DFT results

We ran PBEsol (partly with r2SCAN force constants) + T-matrix and Boltzmann transport on Na_C in 4H-SiC (4H polytype, hexagonal C site, charge state +3, Na relaxed off-center, resembling a vacancy-interstitial pair, free-carrier scattering neglected, directionally averaged) (remark: the same calculation in r2SCAN missed its lab check on dopants that give free carriers; the defect's scattering is probably a little low; from a small supercell, whose images affect the defect strongly; rough, as a distortion around the defect is nearly unstable) and found that its threshold defect concentration (lowering the lattice thermal conductivity at 300 K by 10%) is 1.6e+18 cm⁻³ and its threshold defect concentration (lowering the lattice thermal conductivity at 300 K by 50%) is 2.9e+19 cm⁻³.